gallium arsenide, (10-10) surface slab, about 10 Å thick, with N for the outermost As by HSE06@PBE → theoretical lowest direct band-gap energy E_dir 0.606 eV